amorphous Ru50Mo50, melt-quenched | r2SCAN on PBEsol geometries (remark: a learned potential made the glass) | electronic DOS N(ε$_F$) per atom 0.85 states/(eV atom)
HF$_2$⁻ attack on the Si-O bond of the SiF$_3$-OAl(OH)$_3$⁻ cluster, a model of Al silicate, in water, explicit solvation by 3 further H2O, 1 mol dm⁻³ etchant, associative mechanism as an alternative to the lowest route found | r2SCAN-D4/SMD//B3LYP-D4 (remark: this method missed its lab check; continuum solvation is poor at so high a charge; the metal has fewer neighbors than in many solids, so may react far more easily than its film; the metal may hold too few waters; forms with a further bridge, which can be much lower, were left out) | ΔG‡(25 °C, largest rise from reactants or any earlier minimum) 49.8 kJ/mol
solid CuCl$_2$ (C2/m), etch reaction CuCl2(s) + CNCH3(g) → CuCl2(CNCH3)(g) | RPBE//r2SCAN+rVV10 (remark: only r2SCAN+rVV10 has a lab check's verdict) | overall reaction energy per removed atom -0.48 eV
β-Si$_3$N$_4$ (P6$_3$/m), mercury on the silicon site (HgSi), charge 0, spin 1, about Cs symmetry, nucleus: Si with 4 N at 1.71 to 1.74 Å, 4.19 Å from the atom with the most spin, mean of 2 alike | r2SCAN on HSE06 geometries (remark: the isotropic part lacks core polarization) | isotropic ²⁹Si hyperfine parameter A$_{iso}$ 10.9 MHz | silicon-29 dipolar hyperfine coupling constant (A∥ − A$_{iso}$)/2 -0.23 MHz
isolated Ag adatom at the A-type step (square microfacet) of Ru(0001) | transition-state theory on r2SCAN+rVV10 with PBEsol's prefactor (remark: this method missed its lab check on barriers; the slab's magnetism may be an artefact) | jump rate per path over the step edge to the lower terrace at 25 °C 74000 s⁻¹ | jump rate per path over the step edge to the lower terrace at 100 °C 2.1e+06 s⁻¹ | jump rate per path over the step edge to the lower terrace at 250 °C 9.5e+07 s⁻¹ | jump rate per path over the step edge to the lower terrace at 400 °C 7.9e+08 s⁻¹
hydroxyl-covered (0001) face of alpha-Al$_2$O$_3$ with 15.3 bridged OH groups/nm², band of the Mo-F stretch of F bonded to Mo (the higher in wavenumber of 2 such; one mode per cell) at the reacting site before the step O-H* + O-MoF5* → (O)2MoF4* + HF (earlier: MoF6 binds at O-H and loses F as HF), slab model with a cell area of 1.4 nm² | r2SCAN+rVV10 (remark: not checked against measurements) | integrated IR absorption intensity per cell, polarised along the surface normal 43 km/mol
Sr,Nb-codoped polar orthorhombic ZrO$_2$ (Pca2₁) with 3.12% Sr and 6.25% Nb on the cation sites, stress-free, Zr$_{29}$Nb$_2$SrO$_{64}$ SQS supercell, one configuration | r2SCAN+rVV10 (remark: not checked against measurements) | cell parameter a 5.279 Å | b lattice parameter 5.066 Å | lattice constant c 5.092 Å
Ge dangling bond (backed by two Ge and one Si) with added Cl near the interface of SiO2 on relaxed Si0.25Ge0.75(001), at a depth of 0.5 Å in the Si$_{0.25}$Ge$_{0.75}$ from interface 2 | r2SCAN meta-GGA (remark: one site in one model; the site was built around H, so may be tight; a lower structure may be missing; not checked against measurements) | passivation energy referenced to molecular Cl$_2$ (negative = exothermic, E$_F$ at mid-gap of Si$_{0.25}$Ge$_{0.75}$) -1.71 eV | HCl-based passivation reaction energy with 1/2 H$_2$ by-product (negative if exothermic), Fermi energy at mid-gap of Si$_{0.25}$Ge$_{0.75}$ -0.74 eV
non-crystalline SiOₓ of composition x = 1.5 (Si$_{44}$O$_{66}$ cell), one NH3 molecule, at one cell's bottleneck, in a ring of 9 Si and 6 O atoms, centred 1.85 Å from the nearest atom of the undisturbed glass, closest contact H to O 1.90 Å | rev-vdW-DF2 on r2SCAN+rVV10 geometries (remark: not checked against measurements; the glass is a bond-switching model; for the intact gas, which may also react with the glass) | energy barrier for permeation from the gas phase to the highest saddle point on the most favourable path through the glass 0.90 eV | bottleneck energy of the easiest diffusion path through the glass, relative to the most stable site 1.47 eV
amorphous In2O3, In atom (bonded to 6 O; 3.85 Å from the defect) at an O vacancy holding one H (charge +1; as H on metal; the missing O was bonded to 4 In; nearest metals In at 1.9 Å, In at 2.2 Å, In at 2.2 Å, In at 2.7 Å and In at 3.4 Å) | LAK on r2SCAN geometries (remark: such values missed their lab check, which had only other elements; a learned potential made the glass) | ¹¹⁵In NQCC (C_Q) 178 MHz
cluster of 3 Fe atoms on Ta(110), most stable structure located, not reacted with the substrate | RPBE (remark: the same calculation in r2SCAN+rVV10 missed its lab check) | per-atom dissociation energy of the supported cluster into isolated adatoms 0.09 eV | single-atom removal energy, referenced to an isolated adatom on the surface 0.19 eV | E$_f$/atom, referenced to the bulk metal 0.20 eV | average binding energy per atom of the supported cluster, free-atom reference (positive = bound) 4.07 eV
clean monoclinic HfO$_2$($\bar{1}$11) slab, surface Hf atom (bonded to 6 O, and to Se of the adsorbate; 1.3 Å below the adsorbate-free surface's top heavy atom; one of 2 alike) beside reacted H2Se (split into HSe (on Hf) and H (on O)), areal coverage of 0.76 per square nanometer | r2SCAN+rVV10 (remark: other products may be lower) | smallest bond length d(Hf–O) 2.05 Å | length of the longest hafnium–oxygen bond 2.21 Å | Hf–Se bond length to the adsorbate 2.79 Å
low-density a-InGaZnO$_4$ model with ρ = 4.75 g·cm⁻³, O atom (neighbours Ga at 1.85 Å (which has 5 O), Ga at 1.90 Å (5 O), Ga at 1.91 Å (5 O)), pristine, quenched model 5, 1 eV broadening, energies calibrated against the measured ZnO peak | LAK with a full core hole on r2SCAN geometries (remark: such values missed their lab check; a learned potential made the glass) | photon energy at which the O K-edge absorption cross section first reaches 0.25 Mb 532.95 eV | O K-edge XAS centroid (528–548 eV) 539.12 eV | O K-edge NEXAFS peak position (1st of 3) 534.9 eV | energy of the 2nd of 3 peaks in the O K-edge XANES 536.9 eV | O K-edge absorption peak energy (3rd of 3 peaks) 546.4 eV
clean Ag(111) surface, etch step CF4(g) → CF3 (on 1 Ag) + F (on 3 Ag) (CF4 breaking its C-F bond), in-plane supercell area: 1.15 nm2 | r2SCAN+rVV10 | difference in zero-point energy between the transition state and the adsorbed state (TS minus adsorbed) -0.11 eV | zero-point correction to the apparent activation barrier, measured from the separated reactants -0.10 eV | ZPE contribution to the adsorption energy of the unreacted adsorbed state 0.01 eV | ZPE(product) − ZPE(separated reactants) -0.09 eV
gaseous VCl3I, name: trichloroiodovanadium | G0W0@ωB97X-D3(BJ)//ωB97X-D3(BJ) (remark: not checked against measurements) | binding energy of occupied level 13 counted down from the HOMO, degenerate levels counted once 14.0 eV | binding energy of occupied level 14 counted down from the HOMO, degenerate levels counted once 14.1 eV | binding energy of occupied level 15 counted down from the HOMO, degenerate levels counted once 21.5 eV | binding energy of occupied level 16 counted down from the HOMO, degenerate levels counted once 25.1 eV | binding energy of occupied level 17 counted down from the HOMO, degenerate levels counted once 25.5 eV
TaF$_5$* + Si* → TaF$_4$* + SiF* on TaSi$_2$(10$\bar{1}$2) (Si termination, precovered with 11.8 Si per nm²), periodic surface cell of 1.53 square nanometres | harmonic transition-state theory on rev-vdW-DF2 (remark: this method missed its lab check on clean surfaces' barriers; the surface itself rearranges; the barrier may be too low, as DFT didn't follow the whole path; DFT didn't follow the whole path; may be too fast, as any rise to the separated fragments isn't counted) | 200 °C forward rate constant per site at unit coverages, log10(k/s⁻¹) 2.5 | 300 °C forward rate constant per site at unit coverages, log10(k/s⁻¹) 4.2 | 400 °C forward rate constant per site at unit coverages, log10(k/s⁻¹) 5.5
silicon vacancy (V_Si) in the vicinity of the Si(001)-HfO$_2$ interface, 1.6 Å into the Si from interface 2, the lower (001) face of Si against HfO2, at a site bonded to 4 Si | HISS (remark: one site in one model; a metastable level in HSE06; a nearby site is lower; a lower state of another sort isn't counted; includes a wider rearrangement of the stack; not converged with the cell's size; a charge may be bound only by the small cell; the same calculation in HSE06 missed its lab check) | (0/-1) charge transition level above the Si VBM 0.48 eV
amorphous indium gallium oxide with an atomic In:Ga ratio of 1:5, Ga atom (bonded to 4 O; 3.96 Å from the defect) at an O vacancy holding two H (charge 0; as two H on metals; the missing O was bonded to 3 Ga; nearest metals Ga at 2.0 Å, Ga at 2.1 Å, Ga at 2.5 Å, Ga at 3.4 Å and In at 3.5 Å) | r2SCAN meta-GGA (remark: not checked against measurements; a learned potential made the glass; with the core hole its sign may differ) | initial-state Ga 1s binding energy relative to the average for gallium in the defect-free film -0.18 eV | initial-state Ga 1s core-level binding energy shift relative to the same atom in the defect-free structure -0.36 eV
rutile SnO$_2$, gallium on the tin site (GaSn), total magnetic moment 2 μB for q = +1 and 1 μB for q = 0, metastable configuration at q = 0 | HSE06 hybrid DFT (remark: the carrier changes its orbital on the way; from an extrapolated curve; such barriers missed their lab check, and real ones can be far lower) | classical barrier for electron capture at charge state +1 (configuration-coordinate diagram) 0.24 eV | activation barrier for capture of an electron at charge +1, Marcus model 0.29 eV | classical hole capture barrier at charge 0 from the configuration coordinate diagram 0.14 eV | Marcus activation energy for hole capture by the defect in charge state 0 0.14 eV
Ni(111) with an adatom, reaction Ni* + CH3COOH(g) → Ni(CH3COO)(g) + 0.5 H2(g) at the added Ni atom (originally bonded to 3 Ni), 1.30 nm² cell | r2SCAN+rVV10 (remark: not checked against measurements) | overall reaction energy per removed atom 2.02 eV
interstitial In in amorphous Ta$_{39}$Al$_{14}$N$_{47}$, geometry-optimized from the largest cavities, site average | r2SCAN meta-GGA (remark: a learned potential made the glass) | electrons lost by In at its resting site (Bader analysis) 0.15 e | volume assigned to indium at rest by Bader partitioning of the charge density 19.1 Å3 | atomic magnetic moment of In at a local energy minimum 0 μB | shortest In–X distance (X = any atom), relaxed geometry 2.32 Å
near-interface O vacancy complexed with 2 H atoms at a-Al$_2$O$_3$/monolayer WSe$_2$, distance from interface 1 into the amorphous Al$_2$O$_3$: 1.7 Å | r2SCAN+rVV10 (remark: one site in one model; includes a wider rearrangement of the stack; not checked against measurements) | binding energy against dissociation into 2 free H atoms (positive = bound), with charge +1 conserved 5.21 eV | binding energy (positive if bound) relative to 2 free H atoms (Fermi level at the VBM of monolayer WSe2) 6.22 eV
hydrogen loss from adsorbed cyclo[CCHCH$_2$CH$_2$CHCHCHCH] forming cyclo[CCHCH$_2$CHCHCHCHCH]* and H* on Al/Cu-terminated θ-CuAl$_2$(101) | harmonic transition-state theory on r2SCAN+rVV10//rev-vdW-DF2 (remark: the same calculation in rev-vdW-DF2 missed its lab check on barriers; the barrier may be too low, as DFT didn't follow the whole path) | log10 k$_f$(200 °C) in s⁻¹ 0.7 | log10 k$_f$(300 °C) in s⁻¹ 2.9 | log10 k$_f$(400 °C) in s⁻¹ 4.5 | log10 of the reverse reaction rate per site in s⁻¹ at unit coverages and 300 °C 2.1
clean Ir(111) surface, band of the Hf-N stretch of N bonded to two C, Hf and Ir (mixed with the skeletal bend at N bonded to two C, Hf and Ir; one mode per cell) at the reacting site after the step Hf(NMe2)4 → Hf(NMe2)3* + NMe2*, slab model with a cell area of 1.0 nm² | DFT (PBEsol) (remark: such values missed their lab check in r2SCAN+rVV10; the product may have lower forms) | wave number (harmonic) 514 cm-1